We ran hybrid DFT (HSE06) on Sc2SeS [P6_3/mmc, No. 194] and found that its DOS near E_F (about ±0.2 eV) is 0.241 states/eV per atom.
We ran DFT (r2SCAN) on ZrTaGe2Si2 [C2/m] and found that its DOS near E_F (about ±0.2 eV) is 0.417 states/eV per atom, its orientationally averaged unscreened plasma frequency is 5.204 eV and its orientation-averaged ρλ product is 12.56 10⁻¹⁶ Ω m².
When Mg4IrPdLa2 [Amm2, No. 38] is calculated with optB88-vdW, the DOS near E_F (about ±0.2 eV) is 0.594 states/eV per atom.
We ran WC on L21 AlRu2Ta and found that its DOS near E_F (about ±0.2 eV) is 0.035 states/eV per atom.
When Ni2Nd2GeSi [P-6m2, No. 187] is calculated with DFT-PBEsol, the DOS near E_F (about ±0.2 eV) is 2.467 states/eV per atom, the spin polarization near E_F is 51.84 % and the largest on-site spin moment is 2.928 Bohr magnetons.
We ran DFT (r2SCAN) on Ti5Pt3 [P4/mmm] and found that its DOS near E_F (about ±0.2 eV) is 0.909 states/eV per atom.
We ran DFT-PBEsol on RuW [Pm-3m, No. 221] (fixed TiRu cell) and found that its DOS near E_F (about ±0.2 eV) is 1.731 states/eV per atom, its ⟨v_F⟩ is 3.738 10⁵ m/s and its spin polarization near E_F is 13.61 %.
We ran WC on PtRh2Pd [I-4m2, No. 119] and found that its DOS near E_F (about ±0.2 eV) is 1.712 states/eV per atom and its ⟨v_F⟩ is 3.187 10⁵ m/s.
When Lu2ZnC [P63/mmc] (on the lattice of Sc2ZnC) is calculated with hybrid DFT (HSE06), the DOS near E_F (about ±0.2 eV) is 0.461 states/eV per atom.
When GaZrSc [I4mm, No. 107] is calculated with OFR2, the DOS near E_F (about ±0.2 eV) is 0.693 states/eV per atom and the ⟨v_F⟩ is 3.403 10⁵ m/s.
When Nb3TaSe2 [P4mm, No. 99] ((001) in-plane biaxial strain of -1.5%) is calculated with HSE12s+SOC, the DOS near E_F (about ±0.2 eV) is 0.536 states/eV per atom.
When Ru2VSi [P4/mmm, No. 123] is calculated with DFT (LDA), the DOS near E_F (about ±0.2 eV) is 0.677 states/eV per atom, the ⟨v_F⟩ is 3.716 10⁵ m/s, the G_H is 134.7 GPa, the VRH Young's modulus is 350.5 GPa, the C11 is 470.2 GPa and the C12 is 191.0 GPa.